Relaxed structures from a DFT study of these cases:
- a Si dangling bond (backed by three Si, a centre of the Pb family) with P in place of the Si near the interface of SiO2 on Si0.75Ge0.25(110) strained to Si
- a Si dangling bond (backed by three Si, a centre of the Pb family) near the interface of SiO2 on Si0.75Ge0.25(110) strained to Si

They can include metastable forms and reference structures, such as a clean host or a free molecule. Learned potentials proposed many of the starting structures, and made any amorphous part.

A periodic cell (Ge24H5O73PSi127), relaxed in r2SCAN:
230
Lattice="10.8886 0 0 0 11.5491 0 -0.1192 0.8476 31.2664" pbc="T T T"
Si 1.516 4.108 0.537
Si 7.928 2.157 0.63
Si 7.961 6.081 0.633
P 2.838 9.886 0.646
Si 1.551 0.233 0.662
Si 2.876 6.072 0.692
Si 1.527 7.999 0.724
Si 6.63 0.204 0.838
Si 2.908 2.181 0.767
Si 6.68 4.133 0.834
Si 6.707 8.042 0.842
Si 8.078 9.93 0.818
Si 9.499 2.194 2.442
Si 0.017 4.119 2.445
Si 0.005 0.286 2.505
Si 9.499 6.029 2.455
Ge 0.011 7.964 2.584
Si 3.923 9.91 2.648
Si 9.528 9.925 2.639
Si 4.033 6.044 2.722
Si 5.32 0.239 2.753
Si 4.042 2.188 2.786
Ge 5.407 4.122 2.812
Ge 5.364 8.014 2.775
Si 1.227 0.269 4.545
Si 8.151 2.184 4.451
Si 1.277 4.158 4.483
Si 8.189 6.053 4.48
Si 6.757 0.283 4.6
Ge 2.605 2.197 4.642
Si 2.658 6.046 4.604
Si 1.288 7.943 4.621
Ge 2.631 9.902 4.628
Ge 8.167 9.906 4.61
Si 6.859 4.127 4.656
Si 6.8 7.955 4.657
Si 10.839 0.246 6.511
Ge 9.45 2.165 6.473
Ge 10.851 4.15 6.484
Si 4.072 6.04 6.504
Si 9.48 6.091 6.459
Si 5.445 0.258 6.554
Ge 4.066 2.209 6.588
Si 5.465 4.143 6.551
Si 5.422 7.97 6.565
Si 10.85 7.979 6.556
Si 4.072 9.898 6.554
Si 9.499 9.89 6.583
Ge 8.113 6.062 8.421
Ge 1.335 0.267 8.47
Si 6.779 0.266 8.485
Si 2.691 2.223 8.529
Si 8.115 2.189 8.465
Si 1.319 4.106 8.473
Si 6.764 4.102 8.492
Ge 2.706 6.047 8.472
Si 1.328 7.995 8.48
Si 6.738 8.005 8.52
Si 2.728 9.874 8.496
Si 8.134 9.898 8.5
Si 9.48 2.187 10.391
Si -0.021 4.087 10.407
Si 4.066 6.084 10.43
Ge 9.534 6.063 10.398
Si 0.009 8.019 10.435
Si 9.505 9.9 10.415
Ge 5.396 11.816 10.443
Si 10.847 11.82 10.438
Si 4.001 2.203 10.465
Ge 5.408 4.125 10.46
Si 5.42 7.987 10.476
Si 4.026 9.863 10.466
Si 8.127 2.193 12.322
Si 2.672 2.189 12.397
Si 1.311 4.103 12.351
Si 6.775 4.095 12.414
Ge 2.67 6.065 12.355
Ge 8.129 6.054 12.387
Si 1.301 8.021 12.411
Si 6.737 7.993 12.433
Si 2.701 9.901 12.418
Ge 8.155 9.9 12.389
Si 1.337 11.807 12.36
Si 6.768 11.836 12.4
Si 4.051 2.174 14.307
Ge 9.515 2.218 14.255
Si 5.421 4.074 14.336
Si 0.004 4.154 14.3
Ge 4.095 6.068 14.334
Si 9.524 6.065 14.313
Si 5.414 11.828 14.326
Si -0.033 7.982 14.36
Si 5.422 8.034 14.395
Si 4.027 9.921 14.39
Si 9.48 9.867 14.379
Ge 0.011 11.783 14.352
Si 1.452 4.101 16.16
Ge 8.076 6.056 16.207
Si 2.775 2.17 16.268
Ge 8.199 2.196 16.276
Si 6.736 4.093 16.275
Si 2.726 6.037 16.27
Si 8.077 9.912 16.268
Si 6.752 11.83 16.259
Si 1.35 11.85 16.34
Ge 1.303 7.975 16.37
Si 6.69 8.021 16.39
Si 2.709 9.924 16.382
Si 0.188 4.198 18.08
Si 9.515 5.943 18.067
Si 4.109 2.182 18.222
Si 9.664 2.329 18.187
Si 5.439 4.111 18.247
Si 4.033 5.995 18.211
Si 9.41 9.974 18.178
Si 5.452 11.801 18.22
Si 10.664 7.978 18.261
Si -0.034 11.815 18.269
Si 5.292 7.948 18.371
Si 4.004 9.976 18.386
H 3.185 2.17 19.396
O 8.623 2.753 19.396
O 8.598 5.507 19.373
O 1.045 4.343 19.499
O 6.438 11.742 19.541
O 6.382 4.11 19.609
O 3.096 6.003 19.565
O 8.53 10.114 19.571
O 0.856 11.587 19.637
O 6.114 7.682 19.798
O 3.128 10.275 19.765
Si 7.961 4.129 19.95
Si 1.912 5.347 20.439
Si 0.28 7.932 20.543
Si 7.429 10.873 20.473
Si 1.777 10.655 20.592
O 1.008 6.553 21.024
O 1.081 9.261 21.019
H 9.844 7.97 21.192
Si 6.121 8.198 21.327
O 6.653 9.727 21.314
O 8.271 4.126 21.511
O 8.09 11.907 21.524
O 2.519 4.522 21.675
O 4.638 8.223 21.994
O 1.982 11.476 21.958
O 7 7.221 22.298
O 3.123 2.116 22.6
O 4.974 4.001 22.588
Si 3.378 3.706 22.745
Si 7.717 0.848 23.02
O 6.622 2.028 23.027
Si 8.743 4.609 22.958
O 9.203 6.17 23.014
Si 2.108 0.993 23.166
O 9.992 3.733 23.461
Si 8.118 7.284 23.488
O 0.733 1.704 23.643
Si 6.102 3.432 23.619
Si 4.46 8.348 23.601
O 8.434 8.879 23.656
O 9.055 1.29 23.782
O 7.392 4.387 23.848
O 7.039 11.178 23.802
O 3.218 9.291 23.973
Si 10.235 2.304 24.187
O 4.139 6.875 24.215
O 5.835 8.936 24.24
O 2.949 4.08 24.273
Si 7.245 9.719 24.415
O 2.704 11.787 24.474
H 0.385 9.216 24.824
O 0.799 10.081 24.829
Si 2.399 10.273 24.97
O 5.352 3.292 25.059
O 7.85 6.862 25.052
Si 3.904 3.824 25.567
Si 3.631 6.722 25.75
O 10.149 2.549 25.795
O 2.027 6.997 25.841
O 7.611 9.912 25.977
O 10.31 7.184 26.135
O 4.013 5.257 26.322
Si 8.832 6.495 26.291
O 9.106 4.901 26.35
O 3.259 2.713 26.526
O 2.875 10.025 26.503
H 6.744 12.26 26.519
O 4.401 7.866 26.579
Si 0.832 7.025 26.926
Si 9.484 3.45 26.964
Si 6.805 10.885 27.011
O 5.325 10.302 27.186
Si 4.091 9.293 27.282
O 8.139 2.813 27.618
O 8.148 7.054 27.64
O 1.373 1.343 27.797
O 0.911 5.702 27.818
Si 2.664 2.292 27.953
O 1.051 8.235 27.96
O 10.483 3.576 28.239
O 7.518 10.838 28.462
O 9.895 12.021 28.588
O 9.738 9.415 28.747
O 3.756 1.478 28.829
O 2.194 3.623 28.757
Si 0.811 4.459 28.821
O 3.865 8.907 28.84
O 7.384 4.963 28.925
Si 7.458 3.363 28.984
Si 7.428 6.563 28.994
O 1.186 10.609 29.023
Si 0.581 12.106 28.959
O 5.936 2.845 29.067
O 5.922 7.157 29.082
Si 0.42 9.19 29.076
Si 8.969 10.794 29.12
Si 4.774 8.018 29.846
Si 4.817 2.046 29.905
O 8.31 2.916 30.304
O 8.318 6.993 30.295
O 0.736 1.222 30.433
O 0.568 4.913 30.357
O 0.564 8.642 30.588
O 3.79 7.018 30.663
O 8.884 10.89 30.726
O 5.546 0.883 30.756
O 5.536 9.031 30.845
O 4.017 3.021 30.921
H 5.58 5.031 30.988

A periodic cell (Ge24H5O73PSi127), relaxed in HSE06:
230
Lattice="10.8886 0 0 0 11.5491 0 -0.1192 0.8476 31.2664" pbc="T T T"
Si 1.517 4.103 0.551
Si 7.959 6.083 0.644
Si 1.557 0.229 0.69
Si 7.93 2.161 0.654
Si 2.874 6.071 0.701
Si 1.53 8 0.739
P 2.838 9.885 0.673
Si 2.91 2.179 0.789
Si 8.066 9.934 0.828
Si 6.625 0.212 0.858
Si 6.682 4.135 0.854
Si 6.702 8.04 0.854
Si 0.003 0.286 2.519
Si 9.501 2.194 2.46
Si 0.015 4.121 2.455
Si 9.497 6.028 2.464
Ge 0.008 7.965 2.594
Si 9.526 9.926 2.642
Si 4.03 6.043 2.731
Si 3.921 9.911 2.668
Si 5.317 0.238 2.771
Si 4.047 2.189 2.802
Ge 5.408 4.125 2.83
Ge 5.36 8.013 2.788
Si 8.151 2.183 4.46
Si 1.275 4.161 4.489
Si 8.191 6.054 4.487
Si 1.222 0.269 4.556
Si 6.758 0.283 4.609
Si 2.658 6.047 4.611
Si 1.287 7.942 4.631
Ge 2.628 9.903 4.644
Ge 8.167 9.906 4.615
Ge 2.601 2.198 4.652
Si 6.865 4.129 4.67
Si 6.802 7.953 4.666
Si 10.838 0.244 6.518
Ge 9.45 2.164 6.478
Ge 10.85 4.151 6.488
Si 4.075 6.04 6.505
Si 9.481 6.094 6.461
Si 5.448 0.258 6.561
Ge 4.069 2.21 6.593
Si 5.468 4.145 6.557
Si 5.423 7.97 6.571
Si 10.85 7.98 6.562
Si 4.077 9.898 6.563
Si 9.501 9.889 6.588
Ge 8.113 6.064 8.421
Ge 1.339 0.267 8.472
Si 6.783 0.266 8.488
Si 2.692 2.224 8.532
Si 8.114 2.19 8.468
Si 1.321 4.107 8.475
Si 6.766 4.101 8.495
Ge 2.707 6.049 8.472
Si 1.33 7.997 8.48
Si 6.738 8.008 8.523
Si 2.732 9.873 8.499
Si 8.135 9.899 8.501
Si 9.481 2.187 10.388
Si -0.02 4.085 10.406
Si 4.069 6.088 10.427
Ge 9.538 6.064 10.394
Si 0.012 8.023 10.432
Si 9.506 9.901 10.412
Ge 5.396 11.816 10.441
Si 10.846 11.821 10.436
Si 4.001 2.204 10.464
Ge 5.408 4.125 10.459
Si 5.422 7.988 10.476
Si 4.028 9.861 10.466
Si 8.128 2.194 12.315
Si 1.313 4.102 12.346
Ge 2.669 6.068 12.35
Si 2.671 2.188 12.391
Si 6.778 4.095 12.409
Ge 8.13 6.055 12.381
Si 1.302 8.025 12.405
Si 6.738 7.994 12.431
Si 2.703 9.902 12.413
Ge 8.156 9.901 12.385
Si 1.339 11.805 12.352
Si 6.77 11.838 12.397
Ge 9.52 2.219 14.244
Si 4.053 2.173 14.294
Si 5.42 4.073 14.323
Si 0.008 4.156 14.292
Ge 4.097 6.07 14.327
Si 9.53 6.067 14.303
Ge 0.014 11.781 14.342
Si 5.414 11.828 14.317
Si -0.03 7.984 14.351
Si 5.423 8.039 14.39
Si 4.028 9.923 14.382
Si 9.481 9.865 14.373
Si 1.46 4.102 16.146
Ge 8.074 6.059 16.19
Si 6.753 11.829 16.246
Si 2.78 2.171 16.251
Ge 8.201 2.196 16.263
Si 6.74 4.092 16.252
Si 2.728 6.038 16.263
Si 8.075 9.912 16.257
Si 1.357 11.852 16.325
Ge 1.302 7.976 16.361
Si 6.687 8.025 16.385
Si 2.71 9.926 16.369
Si 9.516 5.941 18.046
Si 0.193 4.202 18.063
Si 4.118 2.182 18.198
Si 9.673 2.332 18.168
Si 5.449 4.107 18.22
Si 4.041 5.987 18.198
Si 10.654 7.98 18.246
Si 9.41 9.982 18.164
Si -0.029 11.819 18.248
Si 5.453 11.798 18.204
Si 5.285 7.949 18.365
Si 3.999 9.98 18.372
O 8.604 5.499 19.349
H 3.196 2.176 19.37
O 8.643 2.753 19.383
O 1.046 4.348 19.481
O 6.431 11.732 19.527
O 6.396 4.098 19.574
O 3.116 5.972 19.555
O 8.537 10.136 19.558
O 0.857 11.597 19.615
O 3.125 10.29 19.747
O 6.097 7.688 19.794
Si 7.971 4.124 19.927
Si 1.917 5.342 20.423
Si 0.285 7.933 20.522
Si 7.428 10.876 20.46
Si 1.773 10.663 20.571
O 1.028 6.563 20.991
O 1.082 9.266 20.982
H 9.86 7.962 21.188
Si 6.123 8.2 21.323
O 6.664 9.722 21.296
O 8.269 4.128 21.488
O 8.073 11.913 21.516
O 2.502 4.522 21.671
O 1.956 11.475 21.945
O 4.647 8.231 22
O 7.002 7.227 22.293
O 3.08 2.114 22.582
O 4.95 3.974 22.575
Si 3.354 3.696 22.737
Si 8.722 4.602 22.94
Si 7.701 0.838 23.015
O 6.609 2.016 23.03
O 9.188 6.159 23.006
Si 2.076 0.988 23.154
O 9.956 3.717 23.456
Si 8.115 7.277 23.488
O 0.701 1.692 23.639
Si 6.081 3.422 23.606
Si 4.466 8.352 23.604
O 8.437 8.868 23.658
O 9.033 1.274 23.787
O 7.362 4.389 23.814
O 7.026 11.161 23.785
O 3.241 9.312 23.972
Si 10.207 2.294 24.187
O 4.116 6.887 24.213
O 5.848 8.915 24.245
O 2.939 4.068 24.266
Si 7.25 9.711 24.41
O 2.683 11.793 24.46
H 0.42 9.188 24.821
O 0.816 10.059 24.839
O 5.34 3.29 25.048
Si 2.411 10.279 24.969
O 7.859 6.854 25.052
Si 3.895 3.822 25.557
Si 3.617 6.723 25.748
O 10.125 2.546 25.793
O 2.016 6.99 25.857
O 7.621 9.923 25.965
O 10.306 7.169 26.158
O 4.006 5.257 26.303
Si 8.827 6.487 26.301
O 9.092 4.894 26.359
O 3.256 2.719 26.527
O 2.903 10.039 26.498
H 6.727 12.26 26.508
O 4.39 7.86 26.579
Si 0.827 7.029 26.947
Si 9.481 3.449 26.971
Si 6.814 10.887 27.003
O 5.348 10.281 27.195
Si 4.103 9.29 27.282
O 8.148 2.815 27.649
O 8.136 7.044 27.647
O 1.389 1.345 27.826
O 0.916 5.724 27.859
Si 2.674 2.303 27.96
O 1.043 8.251 27.962
O 10.498 3.587 28.227
O 7.542 10.857 28.443
O 9.915 12.026 28.617
O 3.776 1.501 28.83
O 2.202 3.635 28.754
Si 0.817 4.462 28.831
O 3.877 8.901 28.838
O 9.746 9.426 28.774
O 7.391 4.964 28.949
Si 7.47 3.368 29.013
Si 7.426 6.561 29.008
O 1.198 10.611 29.041
Si 0.599 12.106 28.984
O 5.95 2.854 29.103
O 5.919 7.147 29.097
Si 0.427 9.198 29.091
Si 8.976 10.805 29.131
Si 4.821 2.059 29.924
Si 4.774 8.013 29.854
O 8.318 2.928 30.333
O 8.31 6.995 30.308
O 0.575 4.89 30.373
O 0.753 1.212 30.46
O 0.579 8.646 30.599
O 3.784 7.023 30.673
O 8.853 10.899 30.73
O 5.539 0.897 30.779
O 4.007 3.023 30.936
O 5.535 9.02 30.856
H 5.58 5.026 31.011
